{"formula": "MoSi2(110)/Si(111) contact with Sn dopant atoms on interfacial Si sites", "case": "0.49×10¹⁴/cm²", "xc": "r²SCAN", "remark": "a nearly equal site gives another shift; an idealized interface; this method failed its lab check", "dopant-induced shift of the electron Schottky barrier [eV]": -0.01}
{"formula": "Er in place of Co at the interface of CoSi2(001) on Si(001), sevenfold", "case": "1.69×10¹⁴ per cm²", "xc": "HSE", "remark": "another sort of site lies lower; a coarse k-mesh; a lone dopant may differ; an idealized interface; the same calculation in r2SCAN failed its lab check", "dopant-induced shift of the electron Schottky barrier [eV]": -0.46}
{"formula": "Pt in place of Ni at the interface of NiAl(001) on GaAs(001)", "case": "1.56×10¹⁴ per cm²", "xc": "HSE", "remark": "a coarse k-mesh; an idealized interface; the same calculation in r2SCAN failed its lab check on Si and Ge", "dopant-induced shift of the electron Schottky barrier [eV]": -0.04}
{"formula": "gallium substituting for silicon at the Al(001)/Si(001) interface", "case": "1.69×10¹⁴/cm²", "xc": "r²SCAN", "remark": "another sort of site lies lower; an idealized interface; this method failed its lab check", "dopant-induced shift of the electron Schottky barrier [eV]": 0.03}
{"formula": "Pt substituting for W at the WSi2(110)/Si(111) interface", "case": "0.49×10¹⁴/cm²", "xc": "r²SCAN", "remark": "another sort of site lies lower; an idealized interface; this method failed its lab check", "dopant-induced shift of the electron Schottky barrier [eV]": -0.01}
{"formula": "Mg_Ga substitutional defect at the interface between Pt(110) and β-Ga2O3(100)", "case": "0.94×10¹⁴/cm²", "xc": "r²SCAN", "remark": "an idealized interface; this method failed its lab check on Si and Ge", "dopant-induced shift of the electron Schottky barrier [eV]": 0.29}
{"formula": "In in place of Si at the interface of ScSi(010) on Si(001)", "case": "1.69×10¹⁴ per cm²", "xc": "HSE", "remark": "a nearly equal site gives another shift; the Fermi level reaches a band edge; a lone dopant may differ; an idealized interface; the same calculation in r2SCAN failed its lab check", "dopant-induced shift of the electron Schottky barrier [eV]": 0.10}
{"formula": "S in place of Si at the interface of CoSi2(111) on Si(111), type A", "case": "0.65×10¹⁴ per cm²", "xc": "r²SCAN", "remark": "a nearly equal site gives another shift; an idealized interface; this method failed its lab check", "dopant-induced shift of the electron Schottky barrier [eV]": 0.02}
{"formula": "MoSi2(110)/Si(001) contact with Sb dopant atoms on interfacial Si sites", "case": "1.12×10¹⁴/cm²", "xc": "r²SCAN", "remark": "an idealized interface; this method failed its lab check", "dopant-induced shift of the electron Schottky barrier [eV]": -0.11}
{"formula": "As in place of Ge or Si at the interface of PtSi(110) on Si0.5Ge0.5(111)", "case": "1.25×10¹⁴ per cm²", "xc": "r²SCAN", "remark": "a nearly equal site gives another shift; the Fermi level reaches a band edge; a lone dopant may differ; an idealized interface; this method failed its lab check", "dopant-induced shift of the electron Schottky barrier [eV]": -0.01}
{"formula": "Mg_Ga at the Pt(311)/GaN(10-10) interface", "case": "2.02×10¹⁴/cm²", "xc": "HSE", "remark": "an idealized interface; the same calculation in r2SCAN failed its lab check on Si and Ge", "dopant-induced shift of the electron Schottky barrier [eV]": 0.39}
{"formula": "P substituting for Ge or Si at the Ti5Si3(0001)/Si0.5Ge0.5(111) interface", "case": "0.63×10¹⁴/cm²", "xc": "r²SCAN", "remark": "another sort of site lies lower; an idealized interface; this method failed its lab check", "dopant-induced shift of the electron Schottky barrier [eV]": -0.01}